DFT results

Within r2SCAN+rVV10, a surface Ti atom (bonded to 5 N, and to Cl of the adsorbate; 0.1 Å below the adsorbate-free surface's top heavy atom; one of 3 alike) beside intact adsorbed Si(nPr)Cl3 on pristine TiN(100) (coverage = 0.86/nm2) (remark: at best metastable, as a reacted form is lower; a bond of the surface opens) is found to have a shortest Ti–N bond length of 2.03 Å, a Ti-N bond length (max) of 2.30 Å and a d(Ti–Cl_ads) of 2.50 Å.